DFT results

OH-terminated amorphous SiO2 (4.1 OH nm⁻²), band of the antisymmetric deformation of CH3 bonded to N (2 modes per cell) at the reacting site after the step O-H* + (O)2Hf(NEtMe)2* → (O)3Hf(NEtMe)* + HNEtMe (earlier: Hf(NEtMe)4 binds at O-H and loses NEtMe as HNEtMe, then the grafted group loses NEtMe as HNEtMe to another O-H), in-plane cell area of 1.5 nm² by r²SCAN+rVV10 (remark: such values missed their lab check in r2SCAN+rVV10; one small patch, and a learned potential made the glass; the product may have lower forms) → intensity-weighted average harmonic wavenumber 1491 cm^-1, harmonic wavenumber after deuteration (H → D) 1070 cm^-1